DFT (r2SCAN) gives tetragonal AgAlCuSe4Zn (space group I-4) a volume per atom of 23.0 A^3/atom.
DFT (r2SCAN) predicts that a (001)-oriented surface of tetragonal C4GeSi3 (space group P-4m2) has a surface energy per unit area of 3.20 J/m^2.
DFT (r2SCAN) predicts that trigonal In2N4Ti5 (space group P-3m1) has a formation energy of -1.43 eV atom⁻¹.
r2SCAN+rVV10 gives monoclinic Cu2Ga2SeTe3 (space group C2) a phonon thermal conductivity κph in the direction where it is highest, from the Boltzmann equation with r2SCAN at room temperature of 10.37 W/m·K.
DFT (r2SCAN) gives orthorhombic Cs4InNbP4 (space group P2_12_12) a bulk modulus K of 16 GPa.
DFT (r2SCAN) gives a (102)-oriented surface of orthorhombic PtSb3Th (space group Pbcm) a work function of 4.19 eV.
evGW0 predicts that wurtzite AlAs has a calculated energy gap of 2.84 eV. Measurements on AlAs (zinc blende, F-43m) find a band gap of 2.2 eV (300 K).
DFT (r2SCAN) predicts that rhombohedral Hf2In6Li6Ni8Pb2TiZr5 (space group R3m) has a lattice thermal conductivity along the a axis at room temperature from the Boltzmann transport equation with r2SCAN of 6.33 W/m·K, a κ_lat,b (300 K, BTE, r2SCAN) of 6.33 W/m·K, a κL,c(300 K) from DFT (r2SCAN) + phonon BTE of 3.50 W/m·K, a cutoff MFP giving half of the total lattice thermal conductivity at room temperature by the BTE with the r2SCAN meta-GGA of 50.3 nm, an isotropic average of the lattice thermal conductivity tensor at room temperature without isotopic disorder (phonon Boltzmann equation, r2SCAN meta-GGA) of 5.54 W/m·K and a fractional four-phonon contribution to the inverse lifetime of heat-carrying phonons at room temperature from Boltzmann transport theory at the r2SCAN level of 3.8 %.
hybrid DFT (HSE06) predicts that zircon-type AsO4Y (temperature: 300) has a lattice thermal conductivity along the most conductive direction at room temperature from the Boltzmann transport equation with HSE06 of 16.73 W/m·K, a direction-averaged LTC in the isotopically pure limit at room temperature (phonon BTE at the HSE06 level) of 12.43 W/m·K, a τ_4ph⁻¹/τ_tot⁻¹ for heat-carrying phonons at room temperature (HSE06, Boltzmann equation) of 5.7 %, a MFP below which phonons contribute 50% of κ_lat at room temperature (HSE06, BTE) of 31.8 nm, a phonon thermal conductivity along a at room temperature from the BTE with HSE06 force constants of 10.25 W/m·K and a b-axis lattice thermal conductivity at room temperature (HSE06, phonon BTE) of 10.25 W/m·K.
DFT (r2SCAN) gives orthorhombic Ge2Te2Y5 (space group Cmce) an intermediate-to-maximum principal plasma frequency ratio of 0.98, an integrated solar absorptance A_sol of an optically flat surface of 56 %, a daylight transmittance at a film thickness of 200 nm of 0.00 %, a LSPR quality factor −ε′/ε″ (λ = 555 nm) of 0.00, a reflectance at 555 nm of 38 % and a 555 nm reflectivity contrast between light polarizations of 3 points.
DFT (r2SCAN) gives cubic AlRuSc2 (space group Fm-3m) a magnetic moment per atom of 0.00 μB/atom.
DFT (r2SCAN) predicts that PbHfGeO5 (space group P-1) has a shear elastic modulus of 50 GPa and an elastic modulus (E) of 126 GPa.